First-principles data

When the gas-phase protolysis Ir(acac)(cod) + CH3CH(CH3)OH → Ir(CH3CH(CH3)O)(cod) + Hacac (Hacac: acetylacetone (enol), acac: acetylacetonate, cod: 1,5-cyclooctadiene) is calculated with ωB97X-D3(BJ), the Ir-O distance (new bond in the first product) is 1.98 Å, the Ir-O Mayer bond order (new bond in the first product) is 0.70, the Hirshfeld charge on the Ir in the first product is 0.22 e, the H-O distance (new bond in the second product) is 1.01 Å and the H-O Mayer bond order (new bond in the second product) is 0.86.